First-principles data

We ran r²SCAN+rVV10//rev-vdW-DF2 on C2H2* dissociation to 2 CH* on Ru(10-11) (remark: the same calculation in rev-vdW-DF2 missed its lab check) and found that its Ea from the adsorbed reactant is 0.38 eV and its apparent activation energy relative to the gas-phase reactant is -3.34 eV.
When SiH3CH3* → CH3* + SiH3* on Si-terminated RhSi(011) (MnP-type, b < a < c) is calculated with RPBE//rev-vdW-DF2 (remark: the reactant is unbound in this method, so this means little), the Ea from the adsorbed reactant is 1.95 eV.
We ran rev-vdW-DF2 on the band of the antisymmetric Si-H stretch of SiH3 bonded to Ge (2 modes per cell) at the reacting site after the step Si2H6(g) → SiH3* + SiH3* (at the two atoms of one dimer (bare Si and bare Ge)) on (2×1) Si(001) with H termination everywhere else (2.4 nm² cell) (remark: not checked against measurements; the product may have lower forms) and found that its IR intensity per cell from the dynamic dipole normal to the surface is 7.9 km/mol.
We ran B2GP-PLYP-D3(BJ)//ωB97X-D3(BJ) on the gas-phase dissociative electron attachment e⁻ + CuCp(C2Me2) → Cu(C2Me2)⁻ (as loosely held pieces) + Cp (C2Me2: 2-butyne) (remark: not checked against measurements) and found that its thermochemical threshold Eth(0 K) is 2.97 eV.
We ran DFT (r2SCAN) on a Ga atom (neighbours O at 1.83, 1.83, 1.85 and 1.89 Å; nearest metal Ga at 2.87 Å; 2.71 Å from the defect) at interstitial H (charge 0; as H on metal; nearest metals Zn at 1.8 Å, Ga at 2.7 Å, Zn at 2.9 Å, In at 2.9 Å and In at 3.2 Å) in a-In–Ga–Zn–O with cation ratio In:Ga:Zn = 1:1:2 (remark: a learned potential made the glass; the structure isn't a minimum in HSE06; this method's Ga and In couplings were 30 to 70% too small in two measured radicals; the isotropic part lacks core polarization; this form is never the stable one in HSE06) and found that its isotropic component of the ⁶⁹Ga hyperfine coupling tensor is -22.1 MHz, its gallium-69 principal hyperfine value of least magnitude is -21.6 MHz, its intermediate-magnitude principal component of the gallium-69 hyperfine interaction is -22.2 MHz and its principal ⁶⁹Ga hyperfine coupling constant of largest magnitude is -22.6 MHz.
We ran DFT (r2SCAN) on an iron substitutional on hafnium (FeHf) in monoclinic HfO2 (net spin 6 μB at charge +2 and 5 μB at charge +1) (remark: the same atoms are lower as another defect; the spin is unsure; one charge would lose its carrier to a band; from an extrapolated curve; such values missed their lab check) and found that its energy released on relaxing charge state +2 from the equilibrium geometry of charge state +1 to its own is 0.53 eV and its Huang–Rhys factor S for relaxation in charge state +2 from the geometry of charge state +1 is 15.
We ran r²SCAN+rVV10 on the etch step CH2F2(g) → CH2F (on 1 O) + F (on 1 Al) (CH2F2 breaking its C-F bond) on pristine (0001) facet of α-Al2O3 (1.37 nm² cell) and found that its ΔE_ZPE, adsorbed reactant to TS is -0.04 eV, its zero-point energy difference, transition state minus isolated reactants is 0.00 eV, its ZPE correction to E_ads (before reaction) is 0.04 eV and its ZPE(product) − ZPE(separated reactants) is 0.06 eV.
When an O atom (bonded to 1 In, 1 Ga and 1 Zn; 2.55 Å from the defect) at an O vacancy holding two H (charge 0; as two H on metals; the missing O was bonded to 2 In and 2 Zn; nearest metals In at 2.0 Å, Zn at 2.2 Å, In at 2.3 Å, Zn at 2.5 Å and Zn at 3.5 Å) in amorphous InGaZnO4 of low density (5.53 g/cm³) is calculated with DFT (r2SCAN) (remark: such values missed their lab check; a learned potential made the glass), the C_Q(¹⁷O) is 5.13 MHz and the ηQ is 0.82.
When a free-standing 0.51 nm thick (111) film of CoSi2 [Fm-3m] (5 atomic layers, both faces Si-terminated and cut 1.53 Å above the next Si layer, 300 K, current along [10-1]) is calculated with RPBE on rescaled r²SCAN geometries (remark: not checked against measurements), the ballistic Landauer conductance per width is 5.78 G₀/nm, the ballistic conductance per unit cross-sectional area is 0.864 ×10¹⁵ S/m², the per-area ballistic conductance ratio (G/A)/(G/A)_bulk is 1.10 and the CRTA conductivity divided by the bulk value at identical τ is 0.935.
When a free-standing (210) film of 8 cation layers cut from antipolar orthorhombic (Pbca) Hf0.5Zr0.5O2 (indexed on a 10.0 × 5.2 × 5.1 Å cell, Hf and Zr in alternate planes, bare) is calculated with r²SCAN on r²SCAN+rVV10 geometries (remark: not checked against measurements), the E_surf (mean of both faces) is 1.72 J m⁻², the relative energy ΔE referenced to monoclinic P21/c bulk is 533.1 meV per cation, the parent-crystal ΔE vs. bulk monoclinic (P21/c) is 41.3 meV per cation and the absolute vacuum-level difference between the two surfaces is 0.11 eV.
We ran PBE0-D3(BJ) on the gas-phase reaction In(SiMe3)Cl2 → InCl2 + SiMe3 (remark: not checked against measurements) and found that its bond dissociation enthalpy, ΔH_298 is 264.9 kJ mol⁻¹ and its entropy change of the reaction at 298 K and 1 bar is 157 J/(mol K).
When the reaction O-[C3H9Si]* + HfCp2Me2 → O-Hf(C5H5)2Me* + [C3H9Si]Me (HfCp2Me2 = bis(cyclopentadienyl)dimethylhafnium) at a full inhibitor layer of (dimethylamino)trimethylsilane (bound by SiMe3(NMe2) + H* → SiC3H9* + C2H7N; 2.8 per nm²), less one molecule per cell, on amorphous SiO2 with 4.1 OH/nm² (1.45 nm² cell, gas at 10 Pa) is calculated with transition-state theory on ωB97M-V//r²SCAN+rVV10 (remark: not checked against measurements; an unconfirmed saddle; one patch of a glass that a learned potential made; the separated products may be too high; the slab has a lower form; with estimated vibrations), the log10 of the net rate per site in s⁻¹ at 150 °C, for this reaction in the absence of competing ones is -18.4, the log10 of the net rate per site in s⁻¹ at 250 °C, for this reaction in the absence of competing ones is -15.4 and the log10 of the net rate per site in s⁻¹ at 350 °C, for this reaction in the absence of competing ones is -13.3.
We ran r²SCAN-D4/SMD//B3LYP-D4 on the cleavage of the Si-N bond in SiF3-NHSiH3 (Si3N4 cluster model) by aqueous HF in the presence of HCl (3 further explicit waters, etchant at 1 mol/L, its parts already together, associative path) (remark: this method missed its lab check) and found that its Gibbs energy change ΔG for forming the prereaction complex from the separated reactants at 25 °C is 21.5 kJ mol⁻¹, its Gibbs free energy of the first transition state (Si-F bond formation) relative to the separated reactants at 25 °C is 31.5 kJ mol⁻¹, its free energy of intermediate 1 (adduct) at 25 °C with respect to the separated reactants is 17.5 kJ mol⁻¹, its ΔG of the second intermediate vs. separated reactants (adduct, 25 °C) is -26.3 kJ mol⁻¹, its Gibbs energy at 25 °C of the third activated complex (formation of the Si–O bond and transfer of hydrogen) taking the separated reactants as zero is -18.3 kJ mol⁻¹ and its Int3 adduct free energy vs. free reactants (25 °C) is -46.7 kJ mol⁻¹.
When one NH3 molecule in amorphous SiO2 with one OH group to six Si (modelled as Si36O75H6) (at one cell's bottleneck, in a ring of 11 Si and 11 O atoms, centred 2.04 Å from the nearest atom of the undisturbed glass, closest contact H to O 2.18 Å, at the transition state) is calculated with r²SCAN+rVV10 (remark: the glass is a bond-switching model; one of the path's saddles is unconfirmed, so the barrier may be too low; a lower path may be missing), the molecular Bader charge is 0.01 e, the internuclear distance of the longest bond in the molecule is 1.022 angstrom, the maximum host-atom displacement is 2.38 angstrom, the glass-network distortion energy ΔE_dist is 0.47 eV and the residual strain energy E_strain after removing the gas is 0.05 eV.
When gaseous MoO(NH2)⁻ (triplet, anion of: amidooxomolybdenum) is calculated with ωB97M-V//ωB97X-D3(BJ), the electronic energy difference E(quintet) − E(triplet) is 0.29 eV.
When an Al cluster of 2 atoms on θ-TaN(0001) with the next N layer fully replaced by NH (lowest form found, unreacted with the surface) is calculated with r²SCAN+rVV10 (remark: this method missed its lab check; the program warned about an electronic state; the slab's magnetism may be an artefact; an idealized termination), the energy gain per atom on clustering of isolated adatoms (positive if clustering is favourable) is -0.36 eV, the dissociation energy for loss of one atom as an isolated adatom is -0.71 eV, the formation energy per metal atom (reference: bulk metal) is 0.09 eV and the average binding energy per atom of the supported cluster, free-atom reference (positive = bound) is 3.65 eV.